We ran rev-vdW-DF2 on dicobalt hexacarbonyl tert-butylacetylene adsorbed on bare TiN(111), ending in Ti (coverage 0.68 per nm², reacted: split into Co2C12H9O6 (on Ti) and H (on Ti), 1 C-H bond opened) (remark: the same calculation in r2SCAN+rVV10 missed its lab check; other products may be lower) and found that its reactive adsorption energy from the gas (negative if exothermic) is -14.55 eV.

When a zero-bias junction of w-Zn0.67Mg0.33O(0001) with Ti-terminated TiC(111) on both sides (8-cation-layer film, minority cations ordered in zigzag chains, rocksalt TiC electrodes strained to the film lattice, monodomain) is calculated with LDA on r²SCAN+rVV10 geometries (remark: the same calculation in r2SCAN+rVV10 missed its lab check; the electrode is strained by up to 6.1%; an interface reacted; carriers spilled into the film in r2SCAN+rVV10, so barriers and fields reflect a pinned band edge, not the interface; includes any change in the interface's bonding), the change in the electron barrier on polarization switching (pointing away from the electrode minus toward it) is -0.97 eV.

When one N2 molecule on suspended single-layer hexagonal BN with a 10-atom vacancy of two fused hexagonal rings, each of the 8 rim atoms bearing one H (relaxed defect has inequivalent sides, one taken as the top) is calculated with rev-vdW-DF2 on r²SCAN+rVV10 geometries (remark: r2SCAN+rVV10 missed its lab check on the few such cases measured; partly strain, at r2SCAN+rVV10's lattice constant), the barrier to pass through the sheet from its deepest physisorption well is 0.28 eV.

We ran r2SCAN on Al migration in bulk Mo (remark: this method missed its lab check) and found that its activation energy including any defect formation is 4.45 eV.

We ran HSE06 on a K-for-Al substitution (K_Al) in YAG (yttrium aluminium garnet) (at the 16a Wyckoff position, CN = 6 (O), d_avg = 1.92 Å, Δμi = 0 for all exchanged species, referenced to the pure elements) (remark: a lower state may be missing; not checked against measurements) and found that its formation energy with Fermi level in mid gap is 8.42 eV, its most stable charge with Fermi level in mid gap is -2 e, its formation energy with Fermi level at valence band top (charge -1) is 13.12 eV and its formation energy with Fermi level at valence band top (charge -2) is 14.71 eV.

We ran PBEsol on an adsorbed W monomer on a pseudomorphic Ru double layer on Cu(111) (remark: the adatom is partly embedded, or the surface buckles under it; probably depends on the cell's size; the added element's arrangement is assumed) and found that its distance to the nearest Ru atom (at its lowest site) is 2.42 Å, its height above the clean surface's outermost atom (at its lowest site) is 1.81 Å, its Bader charge (at its lowest site) is 0.52 e and its magnitude of its Hirshfeld spin moment (at its lowest site) is 0.00 μB.

We ran PBEsol on a rutile TiO2 supercell (16 formula units) with 2 In and 1 Mo substituting for Ti atoms (stress-free P1 phase, most stable arrangement tested, ideal rutile frame with a ≤ b, single-domain state at fixed strain and 0 K) (remark: the same calculation in r2SCAN+rVV10 missed its lab check; the rutile cell can't hold a distortion that may lower it; undoped rutile TiO2 comes out much too soft) and found that its mean static permittivity is 131, its static permittivity along a is 89.6, its static permittivity along b is 90.5 and its static permittivity along c is 214.

When the C interstitial (C_i) in bixbyite diindium trioxide (Ia-3) (charge +4, defect conc. 1E20 cm-3, w/o free-carrier scattering) is calculated with r²SCAN + T-matrix and Boltzmann transport (remark: this method missed its lab check on dopants that give free carriers; the defect's scattering is probably a little low), the reduction of the lattice thermal conductivity at 300 K is 35 % and the added thermal resistivity at 300 K is 41 m K/kW.

When Ca on Ga's site next to Hf on Ga's site in beta-Ga2O3 (C2/m) (charge +1, spin 1/2, on the Ga site with 6 O at a mean 2.00 Å and the Ga site with 6 O at a mean 2.00 Å, about C1 symmetry, nucleus: Ga with 6 O at 1.93 to 2.07 Å, 2.07 Å from the atom with the most spin) is calculated with PBEsol on HSE06 geometries (remark: the isotropic part lacks core polarization), the isotropic ⁶⁹Ga hyperfine coupling a is -36.6 MHz and the axial ⁶⁹Ga hyperfine coupling b (A∥ = a + 2b) is -0.35 MHz.

We ran BEEF-vdW on rescaled rev-vdW-DF2 geometries on subsurface F interstitial at the Si-terminated PtSi(011) surface (axes b < a < c, F adlayer of 5.1 atoms/nm² (4 per cell), minimum-energy site at depth 2.37–4.73 Å for the most weakly bound atom, with the rest left on the surface) (remark: the same calculation in rev-vdW-DF2 missed its lab check on pure metals) and found that its energy relative to F on the surface is 3.82 eV.

When the reaction Al(CH3)2Cl* → Al(CH3)2* + Cl* on Al-terminated RuAl(100) precovered with 1.9 chd per nm² (1.61 nm² cell, chd: 1,3-cyclohexadiene) is calculated with RPBE//rev-vdW-DF2 (remark: the clean surface's cell may differ in width), the energy of the transition state less that on the clean surface, both relative to the gas is 0.42 eV.

We ran DD-PBE0 on HSE06 geometries on a B-for-C substitution neighboring a B-for-Si substitution (B_C–B_Si) in beta-carborundum (3C polytype, charge +1, spin 1/2, about Cs symmetry, nucleus: Si with 3 C at 1.85 to 1.88 Å and 1 B at 1.99 Å, 1.99 Å from the atom with the most spin, mean of 2 alike) (remark: probably depends on the cell's size) and found that its net spin on the atom (in its Voronoi cell) is 0.049 electrons.